First-principles data

Si30.4Zr8.6O27.5N33.6 glass was studied in r2SCAN+rVV10 (remark: a learned potential made the glass), where its harmonic specific heat at 500 K equals 0.782 J/(g K) and its harmonic specific heat at 600 K equals 0.832 J/(g K). Within r2SCAN+rVV10, Si0.154C0.846:H glass (35 at.% H, 2.283 g/cm3) (remark: a learned potential made the glass; the glass is under strong stress) is found to have a harmonic specific heat at 500 K of 1.41 J/(g K) and a harmonic specific heat at 600 K of 1.60 J/(g K). Cu-Si-P glass (28 at.% Si and 14 at.% P, balance Cu) was studied in r2SCAN meta-GGA (remark: a learned potential made the glass), where its harmonic specific heat at 100 K equals 0.285 J/(g K), its harmonic specific heat at 150 K equals 0.370 J/(g K), its harmonic specific heat at 200 K equals 0.418 J/(g K), its harmonic specific heat at 250 K equals 0.446 J/(g K), its harmonic specific heat at room temperature equals 0.463 J/(g K) and its harmonic specific heat at 400 K equals 0.482 J/(g K). silicon glass (2.262 g/cm3) was studied in r2SCAN+rVV10 (remark: a learned potential made the glass), where its harmonic specific heat at 100 K equals 0.295 J/(g K), its harmonic specific heat at 150 K equals 0.463 J/(g K), its harmonic specific heat at 200 K equals 0.585 J/(g K), its harmonic specific heat at 250 K equals 0.668 J/(g K), its harmonic specific heat at room temperature equals 0.723 J/(g K) and its harmonic specific heat at 400 K equals 0.787 J/(g K). Within r2SCAN+rVV10, Se-Sb-Ge glass (35 at.% Sb and 17 at.% Ge, balance Se) (remark: a learned potential made the glass) is found to have a harmonic specific heat at 100 K of 0.200 J/(g K), a harmonic specific heat at 150 K of 0.232 J/(g K), a harmonic specific heat at 200 K of 0.246 J/(g K), a harmonic specific heat at 250 K of 0.254 J/(g K), a harmonic specific heat at room temperature of 0.258 J/(g K) and a harmonic specific heat at 400 K of 0.262 J/(g K). Within r2SCAN+rVV10, As-Se-Ge glass (30 at.% Se and 25 at.% Ge, balance As) (remark: a learned potential made the glass) is found to have a harmonic specific heat at 100 K of 0.220 J/(g K), a harmonic specific heat at 150 K of 0.268 J/(g K), a harmonic specific heat at 200 K of 0.292 J/(g K), a harmonic specific heat at 250 K of 0.305 J/(g K), a harmonic specific heat at room temperature of 0.312 J/(g K) and a harmonic specific heat at 400 K of 0.320 J/(g K). Si42.4O2.9N54.7 glass was studied in r2SCAN+rVV10 (remark: a learned potential made the glass), where its harmonic specific heat at 500 K equals 0.954 J/(g K) and its harmonic specific heat at 600 K equals 1.03 J/(g K). Within r2SCAN+rVV10, amorphous Si52La35Al13 oxynitride with 37% N (remark: a learned potential made the glass) is found to have a harmonic specific heat at 500 K of 0.577 J/(g K) and a harmonic specific heat at 600 K of 0.606 J/(g K). amorphous Hf69Sc16Ti15 oxide was studied in r2SCAN+rVV10 (remark: a learned potential made the glass), where its harmonic specific heat at 100 K equals 0.130 J/(g K), its harmonic specific heat at 150 K equals 0.199 J/(g K), its harmonic specific heat at 200 K equals 0.254 J/(g K), its harmonic specific heat at 250 K equals 0.295 J/(g K), its harmonic specific heat at room temperature equals 0.325 J/(g K) and its harmonic specific heat at 400 K equals 0.364 J/(g K). hafnium barium zirconium oxide glass (Hf0.53Ba0.35Zr0.12O1.65) was studied in r2SCAN+rVV10 (remark: a learned potential made the glass), where its harmonic specific heat at 100 K equals 0.144 J/(g K), its harmonic specific heat at 150 K equals 0.199 J/(g K), its harmonic specific heat at 200 K equals 0.241 J/(g K), its harmonic specific heat at 250 K equals 0.271 J/(g K), its harmonic specific heat at room temperature equals 0.293 J/(g K) and its harmonic specific heat at 400 K equals 0.320 J/(g K). Hf28.4Y6.7La2.2O47.6N15 glass was studied in r2SCAN+rVV10 (remark: a learned potential made the glass), where its harmonic specific heat at 100 K equals 0.124 J/(g K), its harmonic specific heat at 150 K equals 0.179 J/(g K), its harmonic specific heat at 200 K equals 0.222 J/(g K), its harmonic specific heat at 250 K equals 0.254 J/(g K), its harmonic specific heat at room temperature equals 0.278 J/(g K) and its harmonic specific heat at 400 K equals 0.307 J/(g K). aluminum silicon oxide glass (Al0.58Si0.42O1.71) was studied in r2SCAN+rVV10 (remark: a learned potential made the glass), where its harmonic specific heat at 500 K equals 0.996 J/(g K) and its harmonic specific heat at 600 K equals 1.06 J/(g K). amorphous Fe62B26Mo12 was studied in r2SCAN meta-GGA (remark: a learned potential made the glass), where its harmonic specific heat at 100 K equals 0.212 J/(g K), its harmonic specific heat at 150 K equals 0.305 J/(g K), its harmonic specific heat at 200 K equals 0.363 J/(g K), its harmonic specific heat at 250 K equals 0.402 J/(g K), its harmonic specific heat at room temperature equals 0.428 J/(g K) and its harmonic specific heat at 400 K equals 0.459 J/(g K). S-Te-Ge glass (33 at.% Te and 31 at.% Ge, balance S) was studied in r2SCAN+rVV10 (remark: a learned potential made the glass), where its harmonic specific heat at 100 K equals 0.208 J/(g K), its harmonic specific heat at 150 K equals 0.253 J/(g K), its harmonic specific heat at 200 K equals 0.279 J/(g K), its harmonic specific heat at 250 K equals 0.294 J/(g K), its harmonic specific heat at room temperature equals 0.303 J/(g K) and its harmonic specific heat at 400 K equals 0.313 J/(g K). IZO glass (In:Zn = 57:43) was studied in r2SCAN+rVV10 (remark: a learned potential made the glass), where its harmonic specific heat at 100 K equals 0.189 J/(g K), its harmonic specific heat at 150 K equals 0.269 J/(g K), its harmonic specific heat at 200 K equals 0.329 J/(g K), its harmonic specific heat at 250 K equals 0.372 J/(g K), its harmonic specific heat at room temperature equals 0.402 J/(g K) and its harmonic specific heat at 400 K equals 0.438 J/(g K). W-Zr-N glass (21 at.% Zr and 17 at.% N, balance W) was studied in r2SCAN meta-GGA (remark: a learned potential made the glass; some cells are partly ordered), where its harmonic specific heat at 100 K equals 0.110 J/(g K), its harmonic specific heat at 150 K equals 0.136 J/(g K), its harmonic specific heat at 200 K equals 0.151 J/(g K), its harmonic specific heat at 250 K equals 0.160 J/(g K), its harmonic specific heat at room temperature equals 0.166 J/(g K) and its harmonic specific heat at 400 K equals 0.173 J/(g K). Within r2SCAN+rVV10, Si-Ca-O glass (cation ratio Si:Ca = 87:13) (remark: a learned potential made the glass) is found to have a harmonic specific heat at 100 K of 0.273 J/(g K), a harmonic specific heat at 150 K of 0.422 J/(g K), a harmonic specific heat at 200 K of 0.546 J/(g K), a harmonic specific heat at 250 K of 0.648 J/(g K), a harmonic specific heat at room temperature of 0.733 J/(g K) and a harmonic specific heat at 400 K of 0.864 J/(g K). Te-Si glass (11 at.% Si, balance Te) was studied in r2SCAN+rVV10 (remark: a learned potential made the glass), where its harmonic specific heat at 500 K equals 0.211 J/(g K) and its harmonic specific heat at 600 K equals 0.212 J/(g K). Within r2SCAN+rVV10, Nb-Ta-Ti-O glass (cation ratio Nb:Ta:Ti = 78:15:7) (remark: a learned potential made the glass) is found to have a harmonic specific heat at 100 K of 0.187 J/(g K), a harmonic specific heat at 150 K of 0.281 J/(g K), a harmonic specific heat at 200 K of 0.354 J/(g K), a harmonic specific heat at 250 K of 0.409 J/(g K), a harmonic specific heat at room temperature of 0.449 J/(g K) and a harmonic specific heat at 400 K of 0.503 J/(g K). Within r2SCAN+rVV10, SiB0.355C0.161N0.097 glass (2.080 g/cm3) (remark: a learned potential made the glass) is found to have a harmonic specific heat at 100 K of 0.282 J/(g K), a harmonic specific heat at 150 K of 0.466 J/(g K), a harmonic specific heat at 200 K of 0.612 J/(g K), a harmonic specific heat at 250 K of 0.721 J/(g K), a harmonic specific heat at room temperature of 0.804 J/(g K) and a harmonic specific heat at 400 K of 0.914 J/(g K). aluminum phosphorus silicon boron oxide glass (Al0.68P0.14Si0.11B0.07O1.695) was studied in r2SCAN+rVV10 (remark: a learned potential made the glass), where its harmonic specific heat at 100 K equals 0.248 J/(g K), its harmonic specific heat at 150 K equals 0.412 J/(g K), its harmonic specific heat at 200 K equals 0.555 J/(g K), its harmonic specific heat at 250 K equals 0.674 J/(g K), its harmonic specific heat at room temperature equals 0.771 J/(g K) and its harmonic specific heat at 400 K equals 0.913 J/(g K). amorphous Fe91Ta9 was studied in r2SCAN meta-GGA (remark: a learned potential made the glass; some cells are partly ordered), where its harmonic specific heat at 500 K equals 0.357 J/(g K) and its harmonic specific heat at 600 K equals 0.360 J/(g K). tantalum hafnium germanium tungsten oxide glass (Ta0.37Hf0.35Ge0.22W0.06O2.245) was studied in r2SCAN+rVV10 (remark: a learned potential made the glass), where its harmonic specific heat at 100 K equals 0.134 J/(g K), its harmonic specific heat at 150 K equals 0.195 J/(g K), its harmonic specific heat at 200 K equals 0.243 J/(g K), its harmonic specific heat at 250 K equals 0.280 J/(g K), its harmonic specific heat at room temperature equals 0.308 J/(g K) and its harmonic specific heat at 400 K equals 0.345 J/(g K). Se-As glass (32 at.% As, balance Se) was studied in r2SCAN+rVV10 (remark: a learned potential made the glass), where its harmonic specific heat at 500 K equals 0.315 J/(g K) and its harmonic specific heat at 600 K equals 0.317 J/(g K). amorphous Ta60Ba40 oxide was studied in r2SCAN+rVV10 (remark: a learned potential made the glass), where its harmonic specific heat at 500 K equals 0.334 J/(g K) and its harmonic specific heat at 600 K equals 0.345 J/(g K). Within r2SCAN+rVV10, amorphous Al39Ta31Ti30 oxide (remark: a learned potential made the glass) is found to have a harmonic specific heat at 100 K of 0.164 J/(g K), a harmonic specific heat at 150 K of 0.263 J/(g K), a harmonic specific heat at 200 K of 0.345 J/(g K), a harmonic specific heat at 250 K of 0.409 J/(g K), a harmonic specific heat at room temperature of 0.458 J/(g K) and a harmonic specific heat at 400 K of 0.525 J/(g K). indium gallium tin hafnium oxide glass (In0.53Ga0.28Sn0.12Hf0.07O1.595) was studied in r2SCAN+rVV10 (remark: a learned potential made the glass), where its harmonic specific heat at 100 K equals 0.166 J/(g K), its harmonic specific heat at 150 K equals 0.242 J/(g K), its harmonic specific heat at 200 K equals 0.301 J/(g K), its harmonic specific heat at 250 K equals 0.345 J/(g K), its harmonic specific heat at room temperature equals 0.377 J/(g K) and its harmonic specific heat at 400 K equals 0.417 J/(g K). Within r2SCAN+rVV10, Hf20.8Si17.7O30.8N30.8 glass (remark: a learned potential made the glass) is found to have a harmonic specific heat at 500 K of 0.407 J/(g K) and a harmonic specific heat at 600 K of 0.428 J/(g K). non-crystalline Co-Si-Zr-B (16 at.% Si, 15 at.% Zr and 13 at.% B, balance Co) was studied in r2SCAN meta-GGA (remark: a learned potential made the glass), where its harmonic specific heat at 500 K equals 0.449 J/(g K) and its harmonic specific heat at 600 K equals 0.456 J/(g K). amorphous Si9Te62Se29 was studied in r2SCAN+rVV10 (remark: a learned potential made the glass), where its harmonic specific heat at 100 K equals 0.183 J/(g K), its harmonic specific heat at 150 K equals 0.206 J/(g K), its harmonic specific heat at 200 K equals 0.217 J/(g K), its harmonic specific heat at 250 K equals 0.224 J/(g K), its harmonic specific heat at room temperature equals 0.228 J/(g K) and its harmonic specific heat at 400 K equals 0.232 J/(g K). Within r2SCAN+rVV10, B0.932N0.068:H glass (27 at.% H, 1.439 g/cm3) (remark: a learned potential made the glass) is found to have a harmonic specific heat at 100 K of 0.213 J/(g K), a harmonic specific heat at 150 K of 0.443 J/(g K), a harmonic specific heat at 200 K of 0.720 J/(g K), a harmonic specific heat at 250 K of 1.00 J/(g K), a harmonic specific heat at room temperature of 1.26 J/(g K) and a harmonic specific heat at 400 K of 1.67 J/(g K). Within r2SCAN+rVV10, Te-Sb glass (13 at.% Sb, balance Te) (remark: a learned potential made the glass) is found to have a harmonic specific heat at 500 K of 0.195 J/(g K) and a harmonic specific heat at 600 K of 0.196 J/(g K).